Relaxed structures from a DFT study of interstitial H at the (110) twin boundary in monoclinic HfO2

They can include metastable forms and reference structures, such as a clean host or a free molecule. Learned potentials proposed many of the starting structures, and made any amorphous part.

A periodic cell (HHf108O216, charge +1), relaxed in r2SCAN:
325
Lattice="9.7484 7.2311 0 -6.1364 7.2311 0 0 0 32.7046" pbc="T T T"
Hf -3.851 6.611 0.104
Hf 1.445 6.61 0.104
Hf 6.74 6.611 0.103
O 1.258 1.081 0.357
O 0.417 8.311 0.357
O 5.712 8.312 0.357
O -0.055 6.25 1.743
O 5.24 6.25 1.743
O 4.399 13.482 1.743
Hf -0.362 0.777 1.802
O -2.708 6.3 1.785
O 2.587 6.3 1.785
O 7.882 6.301 1.785
Hf -1.202 8.007 1.802
Hf 4.092 8.007 1.802
O -0.106 2.89 1.899
O 2.491 3.122 1.881
O -0.947 10.121 1.897
O 4.347 10.12 1.899
O 1.65 10.353 1.88
O 6.944 10.353 1.88
Hf -1.307 4.568 1.993
Hf 3.988 4.569 1.993
Hf 3.147 11.8 1.992
O 1.215 1.031 3.257
O 0.373 8.262 3.257
O 5.668 8.262 3.257
Hf -3.91 6.527 3.463
Hf 1.385 6.526 3.464
Hf 6.68 6.527 3.464
Hf 1.404 3.036 3.602
O -2.233 7.872 3.638
O 3.063 7.87 3.639
O 8.357 7.872 3.639
Hf 0.562 10.268 3.599
Hf 5.857 10.267 3.601
O -2.445 4.741 3.81
O 0.178 4.739 3.778
O 2.85 4.741 3.81
O 5.473 4.739 3.777
O 2.008 11.972 3.809
O 4.632 11.971 3.777
O 0.004 2.588 5.295
O 2.647 2.639 5.266
O -0.837 9.819 5.293
O 4.458 9.819 5.295
O 1.806 9.869 5.261
O 7.101 9.87 5.264
Hf -1.196 4.35 5.499
Hf 4.098 4.35 5.499
O -3.763 6.856 5.461
O 1.532 6.856 5.462
O 6.827 6.856 5.462
Hf 3.259 11.582 5.497
Hf -2.092 8.143 5.668
Hf 3.204 8.143 5.668
Hf 8.498 8.144 5.669
O -1.12 6.371 5.902
O 4.175 6.371 5.902
O 3.334 13.603 5.901
O 0.511 4.6 6.764
O 5.807 4.599 6.761
O 4.965 11.831 6.763
Hf 1.446 2.817 7.03
Hf 0.605 10.046 7.02
Hf 5.9 10.048 7.028
Hf -4.741 6.608 7.224
Hf 0.554 6.607 7.226
Hf 5.849 6.607 7.226
O -2.127 4.057 7.298
O 3.166 4.059 7.298
O 2.327 11.289 7.294
O 0.182 1.139 7.426
O -0.66 8.369 7.424
O 4.635 8.369 7.426
O -3.305 8.328 7.467
O 1.99 8.328 7.467
O 7.286 8.33 7.468
O -0.82 6.123 8.922
O 4.474 6.123 8.921
O -3.466 6.176 8.881
O 1.826 6.176 8.884
O 7.124 6.176 8.88
O 3.634 13.357 8.92
O 1.481 3.228 9.046
O 0.642 10.461 9.034
O 5.936 10.46 9.042
Hf -2.035 7.89 9.12
Hf 3.261 7.893 9.123
Hf 8.555 7.895 9.124
Hf -2.09 4.455 9.31
Hf 3.202 4.457 9.31
Hf 2.365 11.688 9.304
O -1.163 2.668 9.602
O -2.005 9.897 9.593
O 3.287 9.896 9.599
O 0.527 0.91 10.387
O -0.311 8.14 10.378
O 4.981 8.141 10.38
Hf -4.677 6.357 10.664
Hf 0.618 6.357 10.669
Hf 5.912 6.357 10.665
Hf 0.564 2.914 10.836
Hf -0.277 10.146 10.809
Hf 5.019 10.142 10.828
O -2.963 7.594 10.918
O 2.339 7.582 10.924
O 7.625 7.594 10.918
O -3.296 4.632 11.092
O 1.998 4.632 11.095
O -0.644 4.685 11.06
O 4.647 4.681 11.055
O 1.156 11.864 11.085
O 3.809 11.914 11.051
O 1.836 2.485 12.518
O -1.638 9.677 12.543
O 1.006 9.703 12.474
O 3.648 9.684 12.543
O 6.285 9.71 12.504
O -0.807 2.456 12.551
Hf -2.018 4.209 12.731
Hf 3.279 4.21 12.734
O -4.625 6.728 12.691
O 0.668 6.737 12.703
O 5.962 6.729 12.693
Hf 2.443 11.444 12.72
Hf -2.917 7.977 12.922
Hf 2.392 7.977 12.926
Hf 7.675 7.984 12.924
O -1.948 6.222 13.175
O 3.346 6.217 13.176
O 2.498 13.45 13.16
O 4.907 4.417 14.139
O 4.064 11.661 14.137
O -0.394 4.426 14.154
Hf -0.194 9.889 14.211
Hf 0.624 2.673 14.291
Hf 5.072 9.907 14.274
O -3.036 3.988 14.478
O 2.248 4.02 14.485
Hf -0.301 6.465 14.519
Hf 5.002 6.468 14.517
O 1.415 11.203 14.469
Hf 4.141 13.7 14.511
O -0.636 1.012 14.672
O -4.116 8.162 14.688
O -1.483 8.25 14.691
O 1.176 8.18 14.705
O 6.476 8.16 14.695
O 3.818 8.251 14.669
O 2.614 13.319 16.037
O -1.823 6.075 16.06
O 3.49 6.144 16.071
H -1.745 9.977 16.132
O 0.894 2.91 16.345
O 0.872 6.129 16.278
O -4.496 6.214 16.299
O 6.122 6.163 16.294
Hf -2.963 7.694 16.331
Hf 7.658 7.769 16.343
O 5.334 10.115 16.33
O -0.088 10.16 16.312
Hf 2.374 7.823 16.351
Hf 1.665 11.528 16.448
Hf -2.732 4.22 16.459
Hf 2.436 4.432 16.452
O -2.591 9.801 16.609
O -1.712 2.523 16.719
O 2.686 9.805 16.718
O -1.233 4.578 18.105
O 4.042 4.563 18.078
Hf 4.357 10.085 18.148
O 3.211 11.839 18.104
O 5.87 11.772 18.144
O -0.348 0.707 18.203
Hf -0.083 2.824 18.161
O 1.386 4.551 18.193
O -3.777 7.745 18.207
O 1.499 7.713 18.21
O 6.802 7.702 18.213
O -1.185 7.97 18.191
O 4.098 7.961 18.182
O 0.567 11.742 18.179
Hf -5.271 6.27 18.336
Hf 5.301 6.268 18.313
Hf -0.883 10.075 18.276
Hf 0.005 6.267 18.363
O -1.659 2.567 19.604
O -2.487 9.812 19.601
O 2.793 9.812 19.603
Hf -2.673 4.301 19.818
Hf 2.619 4.316 19.833
Hf 1.801 11.558 19.84
O 0.964 2.938 19.988
Hf -2.705 7.799 19.963
Hf 2.594 7.812 19.957
Hf 7.884 7.799 19.955
O 0.132 10.172 20.021
O 5.401 10.191 19.977
O -4.139 6.118 20.142
O -1.465 6.12 20.092
O 3.823 6.113 20.088
O 6.441 6.101 20.143
O 2.988 13.344 20.121
O 1.148 6.12 20.16
O -0.446 1.021 21.636
O -3.925 8.202 21.612
O 1.372 8.208 21.619
O 4.011 8.248 21.625
O 6.661 8.2 21.607
O -1.286 8.256 21.633
O -2.823 3.997 21.808
O 2.472 3.997 21.815
O 1.631 11.231 21.827
Hf -5.38 6.494 21.862
Hf -0.085 6.495 21.869
Hf 5.211 6.489 21.852
Hf 0.807 2.695 22.03
Hf 5.262 9.928 22.023
Hf -0.024 9.923 22.069
O -0.171 4.469 22.221
O 5.124 4.462 22.224
O 4.285 11.7 22.223
O -1.789 6.241 23.103
O 3.509 6.239 23.101
O 2.673 13.474 23.113
Hf -2.724 8.024 23.391
Hf 2.579 8.021 23.39
Hf 7.866 8.024 23.386
Hf -1.828 4.231 23.583
Hf 3.47 4.232 23.589
O -4.438 6.78 23.643
O 0.854 6.782 23.644
O 6.15 6.776 23.636
Hf 2.633 11.466 23.593
O -0.612 2.474 23.762
O 2.035 2.513 23.809
O -1.449 9.702 23.77
O 1.197 9.742 23.825
O 3.845 9.702 23.758
O 6.487 9.745 23.804
O -3.091 4.665 25.226
O 2.203 4.667 25.227
O 1.363 11.899 25.232
O -0.443 4.716 25.255
O 4.852 4.714 25.257
O 4.014 11.945 25.258
O -2.75 7.62 25.392
O 2.546 7.616 25.39
O 7.836 7.623 25.389
Hf 0.772 2.949 25.486
Hf -0.068 10.18 25.498
Hf 5.228 10.178 25.485
Hf -4.469 6.383 25.671
Hf 0.825 6.383 25.673
Hf 6.121 6.384 25.668
O 0.738 0.942 25.929
O -0.101 8.173 25.935
O 5.192 8.173 25.928
O -0.941 2.701 26.727
O -1.782 9.933 26.733
O 3.512 9.932 26.726
Hf -1.877 4.483 27.03
Hf 3.417 4.484 27.033
Hf 2.578 11.715 27.035
Hf -1.82 7.925 27.192
Hf 3.475 7.926 27.19
Hf 8.769 7.926 27.188
O 1.71 3.243 27.262
O 0.871 10.475 27.268
O 6.164 10.473 27.261
O -3.255 6.21 27.434
O -0.609 6.157 27.395
O 2.04 6.211 27.435
O 4.686 6.158 27.393
O 7.335 6.211 27.433
O 3.844 13.389 27.394
O 0.399 1.147 28.886
O -3.078 8.358 28.853
O -0.442 8.379 28.888
O 2.218 8.358 28.853
O 4.853 8.379 28.886
O 7.512 8.358 28.852
O -1.927 4.123 29.044
O 3.368 4.124 29.045
O 2.528 11.354 29.047
Hf -4.526 6.628 29.094
Hf 0.769 6.628 29.094
Hf 6.064 6.628 29.093
Hf 1.657 2.859 29.281
Hf 0.816 10.09 29.286
Hf 6.111 10.091 29.281
O 0.694 4.62 29.496
O 5.989 4.62 29.496
O 5.148 11.851 29.495
O -0.844 6.417 30.523
O 4.451 6.418 30.522
O 3.61 13.649 30.523
Hf -1.873 8.167 30.641
Hf 3.422 8.167 30.641
Hf 8.717 8.168 30.64
O -3.501 6.844 30.825
O 1.794 6.845 30.825
O 7.089 6.845 30.824
Hf -0.936 4.366 30.884
Hf 4.359 4.367 30.884
Hf 3.519 11.598 30.886
O 0.231 2.597 31.009
O 2.86 2.668 31.022
O -0.611 9.828 31.01
O 4.684 9.828 31.009
O 2.019 9.899 31.024
O 7.314 9.899 31.022
O 0.628 4.74 32.381
O 5.923 4.741 32.38
O 5.082 11.971 32.382
Hf 1.705 3.061 32.69
O -2.002 4.574 32.671
O 3.293 4.575 32.671
O -2.188 7.981 32.689
O 3.108 7.979 32.688
O 8.402 7.981 32.688
Hf 0.863 10.293 32.691
Hf 6.159 10.292 32.689
O 2.451 11.807 32.671

A periodic cell (HHf108O216, charge +1), relaxed in r2SCAN:
325
Lattice="9.7484 7.2311 0 -6.1364 7.2311 0 0 0 32.7046" pbc="T T T"
O -2.279 8.085 0.011
O 3.015 8.087 0.01
O 8.309 8.087 0.01
Hf -3.916 6.67 0.076
Hf 1.379 6.67 0.075
Hf 6.673 6.671 0.076
O 1.169 1.121 0.35
O 0.328 8.353 0.35
O 5.622 8.353 0.351
O -0.114 6.224 1.713
O 5.181 6.224 1.713
O -2.775 6.29 1.734
O 2.52 6.29 1.734
O 7.815 6.29 1.734
O 4.34 13.455 1.713
Hf -0.43 0.759 1.825
Hf -1.271 7.99 1.826
Hf 4.023 7.991 1.825
O 2.308 3.217 1.879
O 1.465 10.448 1.879
O 6.76 10.448 1.878
Hf -1.387 4.56 2.05
O -0.311 2.83 2.099
Hf 3.909 4.56 2.05
O -1.153 10.061 2.1
O 4.142 10.061 2.101
Hf 3.067 11.79 2.05
O 1.175 1.016 3.229
O 0.334 8.247 3.229
O 5.629 8.247 3.229
Hf -3.986 6.492 3.45
Hf 6.604 6.493 3.45
Hf 1.309 6.492 3.45
Hf 1.272 3.027 3.613
Hf 0.431 10.258 3.614
Hf 5.726 10.258 3.614
O -2.284 7.783 3.66
O 3.011 7.784 3.66
O 8.306 7.784 3.66
O -2.573 4.744 3.845
O 2.722 4.745 3.845
O 0.057 4.762 3.808
O 5.353 4.762 3.809
O 1.881 11.975 3.845
O 4.511 11.993 3.809
O -0.11 2.561 5.303
O 2.538 2.611 5.267
O -0.951 9.792 5.304
O 1.697 9.842 5.269
O 4.343 9.792 5.304
O 6.991 9.842 5.269
Hf -1.318 4.327 5.517
Hf 3.978 4.327 5.516
O -3.909 6.86 5.454
O 1.386 6.86 5.455
O 6.681 6.86 5.454
Hf 3.135 11.558 5.517
Hf -2.213 8.118 5.679
Hf 3.081 8.118 5.68
Hf 8.376 8.118 5.679
O -1.269 6.337 5.955
O 4.027 6.337 5.954
O 3.184 13.568 5.954
O 0.397 4.574 6.769
O 5.692 4.575 6.771
O 4.85 11.806 6.77
Hf 1.327 2.785 7.029
Hf 0.485 10.017 7.034
Hf 5.779 10.017 7.034
Hf -4.866 6.581 7.225
Hf 0.43 6.581 7.226
Hf 5.725 6.581 7.226
O -2.251 4.025 7.309
O 3.045 4.024 7.308
O 2.203 11.255 7.311
O 0.056 1.117 7.437
O -0.785 8.347 7.439
O 4.509 8.348 7.44
O -3.434 8.302 7.475
O 1.861 8.302 7.476
O 7.156 8.301 7.475
O -3.6 6.144 8.886
O -0.951 6.102 8.933
O 1.695 6.146 8.888
O 4.344 6.102 8.933
O 6.989 6.145 8.889
O 3.501 13.332 8.932
O 1.357 3.189 9.048
Hf -2.166 7.866 9.12
Hf 3.127 7.866 9.123
Hf 8.422 7.865 9.12
O 0.514 10.418 9.055
O 5.808 10.418 9.054
Hf -2.224 4.429 9.315
Hf 3.075 4.428 9.314
Hf 2.23 11.659 9.317
O -1.289 2.643 9.59
O -2.131 9.873 9.596
O 3.164 9.874 9.595
O 0.355 0.874 10.434
O -0.489 8.104 10.443
O 4.806 8.105 10.442
Hf -4.823 6.328 10.669
Hf 0.473 6.328 10.672
Hf 5.768 6.329 10.671
Hf 0.422 2.892 10.822
Hf -0.419 10.121 10.837
Hf 4.873 10.122 10.835
O -3.141 7.603 10.894
O 2.15 7.609 10.898
O 7.446 7.61 10.896
O -3.431 4.605 11.09
O 1.865 4.609 11.086
O -0.785 4.653 11.065
O 4.513 4.654 11.065
O 1.023 11.838 11.091
O 3.668 11.886 11.065
O 1.677 2.484 12.509
O 0.83 9.717 12.53
O 6.125 9.717 12.529
O -0.951 2.48 12.565
O -1.796 9.715 12.576
O 3.496 9.714 12.572
Hf -2.182 4.196 12.737
Hf 3.117 4.202 12.733
O -4.716 6.626 12.705
O 0.581 6.62 12.712
O 5.876 6.624 12.711
Hf 2.271 11.429 12.74
Hf -3.025 7.947 12.885
Hf 2.262 7.951 12.892
Hf 7.553 7.952 12.89
O -2.033 6.202 13.113
O 3.268 6.21 13.107
O 2.417 13.443 13.112
Hf 0.502 2.66 14.276
Hf -0.345 9.896 14.323
Hf 4.947 9.899 14.318
O 2.018 4.089 14.449
O -0.666 4.351 14.392
O 4.624 4.361 14.401
O 3.794 11.599 14.38
O -3.269 4.082 14.464
Hf -0.447 6.454 14.53
Hf 4.846 6.463 14.53
O 1.182 11.318 14.463
Hf 3.999 13.697 14.52
O -0.765 1.001 14.636
O -4.235 8.172 14.576
O -1.597 8.214 14.629
O 1.054 8.167 14.594
O 3.696 8.222 14.628
O 6.35 8.17 14.594
O -2.066 6.134 16.026
O 3.235 6.141 16.005
O 2.386 13.372 16.02
O 1.096 2.687 16.337
O -4.766 6.454 16.343
Hf -3.105 7.83 16.254
Hf 2.189 7.824 16.262
Hf 7.478 7.82 16.265
Hf -2.609 4.179 16.384
Hf 2.709 4.186 16.367
O 0.541 6.417 16.352
O 5.84 6.439 16.36
O 0.232 9.945 16.372
O 5.536 9.942 16.372
Hf 1.842 11.407 16.391
O -1.546 2.496 16.729
O -2.388 9.729 16.682
O 2.903 9.726 16.684
O 1.537 4.529 18.035
O -3.772 4.589 18.033
O 4.166 4.627 18.047
Hf 0.074 2.85 18.06
O -1.133 4.589 18.094
O 0.693 11.792 18.056
O 3.327 11.844 18.052
O 1.717 7.638 18.232
O -3.583 7.655 18.23
Hf -0.813 10.094 18.158
Hf 4.484 10.078 18.154
O 7.011 7.684 18.256
Hf -5.189 6.307 18.364
Hf 0.116 6.295 18.388
Hf 5.414 6.289 18.394
O -0.123 0.804 18.485
O -0.95 8.026 18.461
O 4.342 8.011 18.455
O -2.451 9.849 19.564
O 2.883 9.821 19.576
O -1.537 2.623 19.711
Hf 2.708 4.366 19.791
Hf -2.644 4.469 19.786
Hf 1.885 11.546 19.785
O 0.948 3.079 20.017
Hf 8.04 7.711 19.987
Hf 2.763 7.813 19.962
Hf -2.532 7.857 19.959
O 0.187 10.283 19.994
O 5.522 10.288 19.968
O -1.337 6.104 20.148
O 3.965 6.07 20.149
O -3.994 6.1 20.177
O 1.299 6.083 20.175
O 6.606 6.081 20.186
O 3.125 13.287 20.15
H -0.743 2.835 20.252
O -0.311 1.058 21.628
O -3.8 8.235 21.614
O 1.495 8.223 21.606
O 6.791 8.216 21.604
O -1.149 8.283 21.644
O 4.15 8.28 21.636
O -2.656 4.008 21.777
O 2.644 3.977 21.796
O 1.802 11.211 21.792
Hf -5.242 6.515 21.879
Hf 0.056 6.511 21.865
Hf 5.343 6.509 21.874
Hf 0.11 9.954 22.03
Hf 5.41 9.956 22.013
Hf 0.987 2.714 22.082
O 0.001 4.491 22.283
O 5.297 4.501 22.291
O 4.456 11.732 22.272
O -1.66 6.262 23.102
O 3.631 6.264 23.104
O 2.79 13.498 23.094
Hf -2.58 8.047 23.393
Hf 2.701 8.054 23.385
Hf 7.993 8.052 23.392
Hf -1.694 4.257 23.573
Hf 3.607 4.26 23.587
O 0.981 6.814 23.647
Hf 2.756 11.485 23.575
O -4.313 6.821 23.65
O 6.276 6.818 23.651
O -0.468 2.487 23.772
O 2.184 2.537 23.837
O -1.317 9.722 23.772
O 3.976 9.726 23.761
O 1.328 9.768 23.813
O 6.624 9.773 23.794
O -2.968 4.691 25.218
O 2.327 4.696 25.228
O 1.487 11.926 25.22
O -0.322 4.737 25.262
O 4.976 4.739 25.264
O 4.134 11.972 25.258
O -2.621 7.64 25.393
O 2.668 7.649 25.39
O 7.964 7.651 25.392
Hf 0.894 2.974 25.491
Hf 0.055 10.202 25.475
Hf 5.347 10.204 25.468
Hf -4.347 6.409 25.673
Hf 0.948 6.41 25.668
Hf 6.242 6.41 25.671
O 0.861 0.966 25.934
O 0.019 8.198 25.932
O 5.313 8.198 25.926
O 3.652 9.963 26.746
O -0.802 2.73 26.757
O -1.644 9.962 26.752
Hf -1.755 4.51 27.023
Hf 3.543 4.511 27.029
Hf 2.701 11.74 27.023
O 1.853 3.247 27.249
Hf 8.891 7.948 27.193
Hf -1.697 7.95 27.192
Hf 3.596 7.951 27.188
O 1.01 10.479 27.242
O 6.303 10.478 27.238
O -3.142 6.232 27.432
O -0.494 6.184 27.395
O 2.154 6.235 27.431
O 4.801 6.186 27.394
O 7.449 6.234 27.431
O 3.96 13.414 27.395
O 0.514 1.144 28.894
O -2.956 8.36 28.862
O -0.326 8.376 28.893
O 2.339 8.362 28.859
O 4.968 8.376 28.891
O 7.633 8.36 28.861
O -1.843 4.186 29.041
O 3.453 4.187 29.046
O 2.612 11.417 29.041
Hf -4.408 6.645 29.092
Hf 0.887 6.645 29.089
Hf 6.181 6.646 29.091
Hf 0.914 10.116 29.247
Hf 6.208 10.116 29.245
Hf 1.755 2.884 29.253
O 0.773 4.635 29.462
O 6.067 4.635 29.46
O 5.226 11.866 29.461
O -0.69 6.457 30.628
O 4.606 6.458 30.629
O 3.764 13.688 30.629
Hf -1.784 8.177 30.665
Hf 3.51 8.178 30.663
Hf 8.805 8.177 30.665
O -3.371 6.819 30.823
O 1.924 6.82 30.821
O 7.219 6.819 30.822
Hf -0.829 4.379 30.88
Hf 4.467 4.379 30.882
Hf 3.625 11.609 30.88
O 0.326 2.614 30.98
O 2.962 2.677 30.957
O -0.515 9.845 30.979
O 4.78 9.845 30.978
O 2.12 9.909 30.953
O 7.415 9.909 30.953
O 0.775 4.733 32.341
O 6.07 4.733 32.341
O 5.229 11.963 32.34
Hf 1.818 3.047 32.619
Hf 0.978 10.278 32.618
Hf 6.272 10.278 32.617
O -1.83 4.445 32.696
O 3.464 4.446 32.697
O 2.624 11.675 32.697

A periodic cell (HHf108O216, charge +1), relaxed in r2SCAN:
325
Lattice="9.7484 7.2311 0 -6.1364 7.2311 0 0 0 32.7046" pbc="T T T"
Hf 1.799 3.03 0.055
O -1.865 4.454 0.107
O 3.428 4.457 0.107
O -2.242 8.03 0.127
O 3.055 8.025 0.126
O 8.348 8.03 0.126
Hf 0.955 10.262 0.061
Hf 6.254 10.26 0.055
O 2.587 11.688 0.109
Hf -3.89 6.632 0.213
Hf 1.407 6.631 0.212
Hf 6.701 6.633 0.213
O 1.205 1.089 0.476
O 0.365 8.318 0.476
O 5.659 8.319 0.477
O -0.089 6.208 1.842
O 5.206 6.208 1.842
O 4.365 13.44 1.842
Hf -0.402 0.742 1.946
O -2.747 6.268 1.872
O 2.547 6.267 1.874
O 7.843 6.269 1.873
Hf -1.243 7.972 1.946
Hf 4.052 7.973 1.946
O 2.368 3.166 2.005
O 1.528 10.396 2.007
O 6.82 10.397 2.005
O -0.246 2.824 2.169
Hf -1.356 4.539 2.163
Hf 3.939 4.539 2.163
O -1.085 10.056 2.165
O 4.207 10.055 2.17
Hf 3.099 11.771 2.164
O 1.193 0.996 3.361
O 0.351 8.227 3.362
O 5.647 8.228 3.362
Hf -3.956 6.479 3.579
Hf 1.339 6.479 3.579
Hf 6.634 6.479 3.579
Hf 1.313 3.008 3.734
Hf 0.472 10.239 3.735
Hf 5.767 10.239 3.735
O -2.263 7.788 3.775
O 3.031 7.787 3.776
O 8.326 7.788 3.776
O 0.097 4.735 3.922
O 5.391 4.735 3.921
O 4.55 11.967 3.921
O -2.532 4.723 3.959
O 2.763 4.722 3.959
O 1.921 11.954 3.959
O -0.072 2.548 5.421
O 2.575 2.596 5.388
O -0.913 9.78 5.42
O 1.734 9.828 5.387
O 4.381 9.78 5.421
O 7.029 9.828 5.389
Hf -1.278 4.313 5.636
Hf 4.017 4.314 5.635
O -3.859 6.838 5.578
O 1.436 6.838 5.579
O 6.731 6.837 5.579
Hf 3.177 11.545 5.635
Hf -2.173 8.106 5.799
Hf 3.123 8.106 5.8
Hf 8.417 8.106 5.8
O -1.22 6.327 6.059
O 4.076 6.327 6.059
O 3.234 13.558 6.059
O 0.437 4.562 6.886
O 5.732 4.562 6.886
O 4.891 11.793 6.886
Hf 0.526 10.005 7.15
Hf 1.367 2.774 7.152
Hf 5.821 10.006 7.153
Hf -4.823 6.569 7.347
Hf 0.471 6.568 7.347
Hf 5.766 6.569 7.348
O -2.207 4.012 7.428
O 3.086 4.013 7.426
O 2.246 11.244 7.426
O 0.097 1.103 7.553
O -3.391 8.29 7.593
O -0.744 8.335 7.551
O 1.904 8.291 7.594
O 4.551 8.335 7.553
O 7.198 8.291 7.594
O -3.554 6.133 9.003
O -0.907 6.087 9.047
O 1.741 6.135 9.003
O 4.388 6.088 9.046
O 7.036 6.135 9.004
O 3.547 13.318 9.046
O 1.396 3.184 9.167
Hf -2.122 7.853 9.24
Hf 3.173 7.855 9.243
Hf 8.468 7.854 9.243
O 0.557 10.416 9.164
O 5.849 10.415 9.168
Hf -2.179 4.417 9.436
Hf 3.116 4.419 9.433
Hf 2.277 11.649 9.434
O -1.251 2.628 9.718
O -2.091 9.861 9.712
O 3.203 9.86 9.718
O 0.42 0.867 10.526
O -0.421 8.099 10.524
O 4.874 8.099 10.527
Hf -4.772 6.317 10.786
Hf 0.522 6.318 10.789
Hf 5.818 6.318 10.789
Hf 0.47 2.877 10.949
Hf -0.371 10.109 10.941
O -3.075 7.574 11.022
O 2.22 7.573 11.025
O 7.515 7.574 11.027
Hf 4.924 10.107 10.952
O -3.387 4.594 11.212
O -0.737 4.643 11.181
O 1.909 4.598 11.208
O 4.559 4.644 11.176
O 1.068 11.829 11.208
O 3.718 11.875 11.179
O 1.731 2.46 12.627
O 0.89 9.69 12.619
O 6.181 9.686 12.635
O -0.904 2.439 12.676
O -1.744 9.671 12.668
O 3.55 9.671 12.675
Hf 3.178 4.183 12.846
O -4.699 6.659 12.816
O 0.596 6.659 12.819
O 5.89 6.658 12.82
Hf 2.34 11.412 12.85
Hf -2.118 4.179 12.854
Hf -2.999 7.944 13.017
Hf 2.3 7.943 13.021
Hf 7.587 7.943 13.023
O -2.023 6.19 13.257
O 3.279 6.194 13.253
O 2.431 13.422 13.258
Hf 0.535 2.648 14.406
O -0.536 4.378 14.368
O 4.763 4.377 14.361
Hf -0.303 9.876 14.379
Hf 4.99 9.879 14.416
O 3.93 11.612 14.36
O -3.149 3.982 14.598
O 2.127 4.012 14.58
Hf -0.407 6.442 14.642
Hf 4.887 6.443 14.645
O 1.306 11.218 14.592
Hf 4.046 13.676 14.637
O -4.205 8.153 14.748
O -0.729 0.98 14.775
O 6.382 8.136 14.764
O -1.566 8.213 14.771
O 1.092 8.151 14.751
O 3.726 8.217 14.778
O -1.993 6.076 16.132
O 3.296 6.103 16.131
O 2.47 13.306 16.143
Hf -3.055 7.749 16.387
Hf 2.236 7.781 16.404
Hf 7.545 7.758 16.399
O 0.108 10.011 16.442
O 0.946 2.801 16.468
Hf 2.576 4.206 16.54
O -4.671 6.334 16.455
O 0.631 6.321 16.462
O 5.938 6.272 16.46
O 5.412 10.005 16.484
Hf -2.675 4.158 16.558
Hf 1.752 11.411 16.561
O -2.514 9.728 16.804
O 2.799 9.729 16.845
O -1.646 2.468 16.853
O -3.815 4.53 18.226
O 1.469 4.533 18.237
O -1.179 4.591 18.204
O 4.095 4.601 18.164
Hf -0.955 10.059 18.165
O 3.276 11.83 18.218
Hf -0.024 2.83 18.292
Hf 4.424 10.06 18.291
O 0.624 11.689 18.283
O -3.619 7.647 18.351
O 6.971 7.606 18.358
O 1.656 7.66 18.379
O -0.168 0.745 18.522
Hf 5.405 6.243 18.501
Hf -5.182 6.271 18.497
Hf 0.098 6.259 18.508
O -1.019 7.987 18.487
O 4.287 7.963 18.522
O -1.615 2.572 19.722
O -2.431 9.815 19.719
O 2.807 9.791 19.722
Hf -2.607 4.325 19.93
Hf 2.683 4.305 19.937
H 0.756 9.295 19.91
Hf 1.916 11.611 19.944
O 1.01 2.992 20.126
Hf 2.778 7.746 20.092
Hf -2.571 7.8 20.087
Hf 8.024 7.806 20.088
O 0.191 10.055 20.104
O 5.448 10.235 20.12
O 3.97 6.028 20.265
O 6.59 6.036 20.311
O -4.015 6.083 20.302
O -1.349 6.082 20.264
O 1.292 6.075 20.312
O 3.111 13.301 20.277
O -3.825 8.198 21.741
O 1.469 8.21 21.724
O 6.758 8.185 21.733
O -0.338 1.009 21.769
O 4.127 8.22 21.761
O -1.178 8.251 21.79
O -2.707 3.966 21.929
O 2.588 3.966 21.937
O 1.726 11.176 21.929
Hf -5.264 6.483 21.994
Hf 0.021 6.47 21.99
Hf 5.335 6.46 21.992
Hf 5.367 9.918 22.149
Hf 0.913 2.686 22.158
Hf 0.07 9.886 22.29
O 5.246 4.424 22.361
O -0.049 4.462 22.393
O 4.397 11.693 22.382
O -1.691 6.226 23.234
O 3.616 6.217 23.23
O 2.766 13.46 23.232
Hf -2.631 8.004 23.521
Hf 2.685 7.998 23.513
Hf 7.965 8.014 23.513
Hf -1.733 4.219 23.707
Hf 3.558 4.216 23.713
Hf 2.729 11.46 23.706
O -4.339 6.77 23.777
O 0.955 6.785 23.768
O 6.255 6.754 23.771
O -0.515 2.457 23.894
O 2.137 2.499 23.944
O -1.35 9.685 23.924
O 3.935 9.687 23.88
O 6.584 9.727 23.936
O 1.292 9.722 23.971
O -2.999 4.655 25.35
O 2.295 4.659 25.347
O -0.35 4.704 25.386
O 4.945 4.701 25.39
O 1.457 11.884 25.356
O 4.104 11.932 25.382
O -2.658 7.611 25.524
O 2.643 7.603 25.512
O 7.93 7.611 25.517
Hf 0.862 2.935 25.605
Hf 0.023 10.172 25.647
Hf 5.318 10.165 25.601
Hf -4.377 6.37 25.802
Hf 0.916 6.373 25.796
Hf 6.215 6.372 25.799
O 5.281 8.159 26.049
O 0.828 0.928 26.054
O -0.01 8.161 26.065
O -0.839 2.691 26.868
O -1.677 9.926 26.887
O 3.613 9.922 26.864
Hf -1.784 4.471 27.152
Hf 3.507 4.477 27.156
Hf 2.675 11.705 27.158
Hf -1.73 7.909 27.323
Hf 3.567 7.914 27.316
Hf 8.861 7.914 27.316
O 1.815 3.217 27.372
O 6.266 10.447 27.371
O 0.98 10.451 27.391
O -0.523 6.147 27.521
O 4.774 6.148 27.52
O 3.933 13.377 27.519
O -3.168 6.196 27.561
O 2.125 6.2 27.555
O 7.423 6.197 27.558
O 0.487 1.118 29.012
O -2.986 8.332 28.984
O 2.31 8.333 28.983
O 4.941 8.35 29.011
O 7.604 8.332 28.981
O -0.354 8.35 29.018
O -1.858 4.136 29.165
O 3.433 4.143 29.168
Hf -4.437 6.613 29.22
Hf 0.858 6.613 29.218
Hf 6.154 6.613 29.218
O 2.598 11.369 29.172
Hf 1.733 2.849 29.383
Hf 0.894 10.078 29.397
Hf 6.187 10.08 29.382
O 0.758 4.603 29.593
O 6.055 4.603 29.597
O 5.214 11.834 29.595
O -0.73 6.416 30.716
O 4.566 6.418 30.716
O 3.725 13.649 30.718
Hf -1.803 8.147 30.784
Hf 3.493 8.146 30.783
Hf 8.787 8.147 30.782
O -3.404 6.802 30.949
O 1.89 6.803 30.947
O 7.186 6.803 30.948
Hf -0.85 4.347 31.006
Hf 4.445 4.349 31.007
Hf 3.606 11.579 31.01
O 0.308 2.581 31.11
O 2.942 2.648 31.097
O -0.534 9.813 31.115
O 4.762 9.812 31.11
O 2.101 9.877 31.105
O 7.395 9.878 31.096
O 0.745 4.71 32.473
O 6.039 4.712 32.475
O 5.199 11.941 32.475
